With HSE06 hybrid DFT, we obtain for Sr3WO6 [P21/c] a calculated band gap of 4.61 eV.
With DFT (PBEsol), we obtain for ordered ZnHf₀.₅Ti₀.₅N₂(010) surface [No. 7] a surface energy of 1.42 J/m².
With HSE06 hybrid DFT, we obtain for TiO2 [P321] an electronic permittivity of 5.98, a lowest optical vibration at Γ of 72 cm⁻¹ and a highest vibration at Γ, with the longitudinal shift of 869 cm⁻¹. As measured, TiO2 (rutile, P42/mnm) has an electronic permittivity of 7.
Calculations on Mo₄CoMgO₈ [No. 216] (temperature: 300) with r2SCAN+U (remark: without scattering by spins) yield a lattice thermal conductivity in its best direction at 300 K by the Boltzmann equation in r2SCAN+U of 21.41 W/(m K), a mean lattice thermal conductivity with one isotope of each element at 300 K by the Boltzmann equation in r2SCAN+U of 22.16 W/(m K), a lattice thermal conductivity along a at 300 K by the Boltzmann equation in r2SCAN+U of 21.41 W/(m K), a lattice thermal conductivity along b at 300 K by the Boltzmann equation in r2SCAN+U of 21.41 W/(m K) and a lattice thermal conductivity along c at 300 K by the Boltzmann equation in r2SCAN+U of 21.41 W/(m K).